{"formula": "aqueous cleavage of the Si-N bond of Si(NH2)-NH at a corner of the cage Si4(NH)6, whose other corners bear H (a cluster model of silicon nitride) by water", "case": "in neat water with 3 additional explicit waters, associative route", "xc": "PBE0-D3(BJ)/SMD//B3LYP-D4", "remark": "this method missed its lab check", "Gibbs energy of the reactant complex relative to the separated reactants (25 °C) [kJ/mol]": -3.2, "Gibbs energy of the first transition state relative to the separated reactants (Si-O forms and H transfer, 25 °C) [kJ/mol]": 73.3, "Gibbs energy of the intermediate relative to the separated reactants (adduct, 25 °C) [kJ/mol]": 28.9, "Gibbs energy of the second transition state relative to the separated reactants (Si-N breaks, 25 °C) [kJ/mol]": 39.0, "Gibbs energy of the product complex relative to the separated reactants (25 °C) [kJ/mol]": -92.7}
{"formula": "dried a-SiO2 slab with a free OH coverage of 1.4 nm⁻² and strained Si exposed at the surface", "case": "C atom (in CH3; bonded to 3 H, and to Si of the surface) of reacted GaMe3 (split into C2H6Ga (on O) and CH3 (on Si)), adsorption density 0.69 nm⁻²", "xc": "PBEsol ΔSCF on r2SCAN+rVV10 geometries", "remark": "not checked against measurements; one small patch, and a learned potential made the glass; the surface is metastable, as it has a lower form; other products may be lower", "core-level C 1s binding-energy shift (relative to C bonded to 3 H and Ga in gaseous GaMe3) [eV]": 0.62}
{"formula": "near-interfacial V_O in an amorphous HfO2/InGaZnO4 bilayer, both layers amorphous", "case": "3.1 Å deep in a-HfO2 from interface 1, bonded to 3 Hf, for E_F at the valence band edge of a-InGaZnO4 and O2 molecules as the reservoir", "xc": "r2SCAN", "remark": "one site in one model; a nearby site is lower; a lower state of another sort isn't counted; a lower structure may be missing; not checked against measurements", "formation energy (charge +2) [eV]": 0.61}
{"formula": "amorphous W4N", "case": "without spin, neighbours within 0.45 Å of the summed covalent radii", "xc": "r2SCAN", "remark": "a learned potential made the glass", "mean N-W distance [Å]": 2.12, "mean W-W distance [Å]": 2.96}